- TaMoS<sub>2</sub>Se<sub>2</sub>, 2D sheet: DFT-PBE near-Fermi-level density of states (DOS, window half-width ≈ 0.2 eV) 0.508 states/eV per atom
- chromium tungsten nitride CrWN<sub>2</sub> (P-6m2), biaxially strained by -0.5% in the (0001) plane: DFT-PBEsol near-Fermi-level density of states (DOS, window half-width ≈ 0.2 eV) 0.768 states/eV per atom, average Fermi velocity 3.500 10⁵ m/s, spin polarization near the Fermi level 11.62 %, maximum site-projected spin moment 0.285 Bohr magnetons, strain energy per atom 1.076 meV per atom
- cesium barium zirconium sulfide Cs<sub>2</sub>BaZrS<sub>4</sub> (P-3m1): DFT-r2SCAN near-Fermi-level density of states (DOS, window half-width ≈ 0.2 eV) 0.799 states/eV per atom
- CoCrS<sub>2</sub>Br<sub>2</sub>, 2D sheet, biaxial in-plane strain ε = -0.5%: DFT-PBE (remark: doubtful) near-Fermi-level density of states (DOS, window half-width ≈ 0.2 eV) 0.199 states/eV per atom, spin polarization near the Fermi level 43.57 %
- W-Mo compound WMo<sub>2</sub> (P-3m1), +2.4% [0001] uniaxial strain, lateral dimensions fixed: DFT-PBEsol near-Fermi-level density of states (DOS, window half-width ≈ 0.2 eV) 0.557 states/eV per atom, average Fermi velocity 7.555 10⁵ m/s, strain energy per atom 11.73 meV per atom, uniaxial stress (+ tensile, − compressive) 9.971 GPa
- Zn2Bi (P6/mmm): DFT-PBEsol (remark: doubtful) near-Fermi-level density of states (DOS, window half-width ≈ 0.2 eV) 0.365 states/eV per atom
- hafnium titanium vanadium silicide HfTiV<sub>2</sub>Si<sub>4</sub> (Pm): DFT-PBEsol near-Fermi-level density of states (DOS, window half-width ≈ 0.2 eV) 0.648 states/eV per atom
- hafnium titanium niobium nitride Hf<sub>2</sub>TiNbN<sub>4</sub> (Cmmm), biaxially strained by -0.5% in the (001) plane: DFT (LDA) near-Fermi-level density of states (DOS, window half-width ≈ 0.2 eV) 0.401 states/eV per atom